Computed values

crystal  symmetry  system  method  result
Fe5Co2Pd  No. 119  (001) in-plane biaxial strain of +1%  EAM (force field)  mean atomic volume 11.9 Å^3/atom
CsBiSSe  R3m  +1.6% biaxial strain in the (0001) plane  HSE06  computed minimum direct band gap 2.152 eV; orientationally averaged effective hole mass (harmonic average) 0.928 m0; energy difference ΔE with respect to the unstrained lattice 3.398 meV/atom; ⟨σ∥⟩ (tension positive) 1.032 GPa